Simulation summary

MnFe3 (P63/mmc) by PBEsol (remark: doubtful) => magnetization M 0.12 Bohr magnetons per atom
IrCo₅ (P6̄2m) by r2SCAN+rVV10 => magnetization M 1.61 Bohr magnetons per atom
FeCo₃ (P4/mmm) by r2SCAN => magnetization M 2.11 Bohr magnetons per atom
MnTeS₂ (R3̄m), -2% biaxial strain in the (0001) plane by r2SCAN => magnetization M 1.06 Bohr magnetons per atom